PET-MAD, harmonic, on a structure that the potential relaxed and DFT didn't run on Rh3Ge [Pm-3m] finished: lowest zone-center optical phonon frequency (MLIP, imaginary shown as negative) = 116 cm-1, ω_max(Γ) (MLIP, no LO-TO splitting) = 242 cm-1, lowest cell-doubling zone-boundary phonon frequency (MLIP, imaginary modes shown as negative) = -103 cm-1, MLIP minimum phonon frequency ω_min (negative if imaginary, otherwise 0) = -103 cm-1, upper limit of the phonon spectrum predicted by an ML potential = 296 cm-1
a learned potential, harmonic, on a structure that the potential relaxed and DFT didn't run on lead fluoride PbF3 [R-3, No. 148] finished: lowest zone-center optical phonon frequency (MLIP, imaginary shown as negative) = -48 cm-1, ω_max(Γ) (MLIP, no LO-TO splitting) = 557 cm-1, lowest cell-doubling zone-boundary phonon frequency (MLIP, imaginary modes shown as negative) = -37 cm-1, MLIP minimum phonon frequency ω_min (negative if imaginary, otherwise 0) = -48 cm-1, upper limit of the phonon spectrum predicted by an ML potential = 566 cm-1
a learned potential, harmonic, on a structure that the potential relaxed and DFT didn't run on potassium yttrium palladium arsenide KYPd2As2 [P63/mmc, No. 194] finished: lowest zone-center optical phonon frequency (MLIP, imaginary shown as negative) = 26 cm-1, ω_max(Γ) (MLIP, no LO-TO splitting) = 235 cm-1, lowest cell-doubling zone-boundary phonon frequency (MLIP, imaginary modes shown as negative) = -30 cm-1, MLIP minimum phonon frequency ω_min (negative if imaginary, otherwise 0) = -30 cm-1, upper limit of the phonon spectrum predicted by an ML potential = 249 cm-1
a learned potential, harmonic, on a structure that the potential relaxed and DFT didn't run on NaSn [I41/acd], element: Na finished: lowest zone-center optical phonon frequency (MLIP, imaginary shown as negative) = 26 cm-1, ω_max(Γ) (MLIP, no LO-TO splitting) = 186 cm-1, lowest cell-doubling zone-boundary phonon frequency (MLIP, imaginary modes shown as negative) = 17 cm-1, MLIP minimum phonon frequency ω_min (negative if imaginary, otherwise 0) = 0 cm-1, upper limit of the phonon spectrum predicted by an ML potential = 186 cm-1, first moment of the normalised phonon DOS from a machine-learned potential = 105 cm-1